Calculations on a film with its surfaces parallel to the (11-20) planes of MgCd2HgTe4 (about 9 Å thick, with S for the outermost Te) with PBEsol yield an average distance from each atom to its closest neighbor of 2.565 Å, a vertical distance between the top and bottom atoms of 6.520 Å and a distance from a substituent to the closest unsubstituted atom of the slab of 2.399 Å. With r2SCAN, we obtain for a LaSbP2(010) slab (No. 8) (15.9 Å film) an electron affinity χ of 4.26 eV. With optB86b-vdW, we obtain for Br substituting for S (site 10 of 10) in Ta2W3S10 (P1) (1 in 20) a D(E) averaged from about 0.4 eV below to about 0.4 eV above E_F of 0.298 states/eV per atom. Calculations on the (110) surface of MgHf2Ir3 (P4/mmm) (8.9 Å film) with PBEsol (remark: doubtful) yield a D(E) averaged from about 0.2 eV below to about 0.2 eV above E_F of 0.483 states/eV per atom. Calculations on half-Heusler ZrPdGe (No. 216) with LAK yield a hole effective mass (harmonic mean over directions) of 0.468 m₀. With r2SCAN, we obtain for Co substituting for Cu in orthorhombic La2CuO4 (1 in 4) (remark: doubtful: the cells may be in different spin or electronic states, so their differences needn't come from the stated change) a D(E) averaged from about 0.4 eV below to about 0.4 eV above E_F of 0.040 states/eV per atom. Calculations on Mg9Zr3Zn2Cu22 (Cm) (close pair) with PBEsol yield a D(E) averaged from about 0.4 eV below to about 0.4 eV above E_F of 0.409 states/eV per atom and a binding energy E_b of the defect pair (negative for attraction) of 0.106 eV. With r2SCAN+SOC, we obtain for RhIn5 (No. 140) a D(E) averaged from about 0.4 eV below to about 0.4 eV above E_F of 0.390 states/eV per atom.